Calculated properties

the gas-phase protolysis GaH(CH3)2 + H2 → GaH2(CH3) + CH4
functional: ωB97X-D3(BJ)
length of the reacting Ga–C bond in the first reactant: 1.97 Å
Mayer's bond order for the reacting gallium-carbon bond in the first-listed reactant: 1.03
Hirshfeld stockholder charge of the first reactant's gallium atom: 0.47 e
second-reactant H-H bond length for the bond that reacts: 0.76 Å
H-H Mayer bond order (reacting bond, second reactant): 1.00